We ran ωB97M-V//ωB97X-D3(BJ) on the gas-phase dissociative electron attachment e⁻ + VPhCl3 → VPhCl2 + Cl⁻ (remark: not checked against measurements) and found that its 0 K thermochemical limit for the reaction is -0.39 eV.
We ran r²SCAN on the La interstitial (Laᵢ) in anatase TiO₂ (ground-state configuration along the migration path) (remark: a rival form or path lies close; energies and stresses disagree on it; not checked against measurements) and found that its relaxation volume for q = +3, E_F at the VBM is 39.7 Å3 and its relaxation volume ΔV_rel of the +3 charge state, Fermi energy at the conduction band edge is 38.1 Å3.
We ran optB88-vdW//rev-vdW-DF2 on AlI₃ on Al-terminated Al₃Ta(110) with 17.9 Ta atoms per nm² preadsorbed (1.4 nm² surface supercell) (remark: the same calculation in rev-vdW-DF2 missed its lab check on clean surfaces; an adsorbed state may be short-lived; it may split as it lands) and found that its adsorption energy (negative values indicate binding) is -4.26 eV and its ΔE_ads relative to the clean surface (positive = weaker adsorption) is -1.66 eV.
We ran r²SCAN on Rh at the N position (RhN) in WN in Pm-3m, #221 (remark: not checked against measurements) and found that its heat of solution of rhodium (references: bulk Rh, N₂) is 3.75 eV.